Simulation summary

Q: What does HSE06 hybrid DFT give for YAsS [Pnma]?
A: The calculated band gap is 0.00 eV.

Q: What does HSE06 hybrid DFT give for Al2Te4O11 [P2_1/c, #14]?
A: The calculated band gap is 3.99 eV.

Q: What does HSE06 with spin-orbit coupling give for PdGeTe4 [P2/m]?
A: The calculated band gap is 0.00 eV.

Task: estimate the evGW0 result for Ruddlesden-Popper Sr2HfO4.
Answer: calculated band gap 6.16 eV

Q: What does HSE06 hybrid DFT give for TiO(SO4) (titanium oxysulfate) [C2/c, #15]?
A: The calculated band gap is 4.31 eV.

Q: What does HSE06 hybrid DFT give for CuHg2InSe4 [Cm]?
A: The calculated band gap is 0.21 eV.

Task: estimate the G0W0 with spin-orbit coupling result for ZnAlAsSe [R3m, #160].
Answer: calculated band gap 2.75 eV

Q: What does HSE06 hybrid DFT give for InV2O6 [C2/m, #12]?
A: The calculated band gap is 2.51 eV.

Task: estimate the DD-r2SCANH result for rhombohedral C60 polymer (C) [R-3m].
Answer: calculated band gap 1.64 eV
As measured, C (phase not stated) has a band gap of 5.5 eV (293 K, insulating carbon).

Task: estimate the HSE06 hybrid DFT result for InCrO3 [R3c, #161].
Answer: calculated band gap 3.43 eV

Q: What does r2SCAN meta-GGA give for Ag2BeGeSe4 [I-4]?
A: The calculated band gap is 1.11 eV.

Task: estimate the r2SCAN meta-GGA result for ordered In1.5Ga0.5O3 [R-3, #148].
Answer: calculated band gap 2.03 eV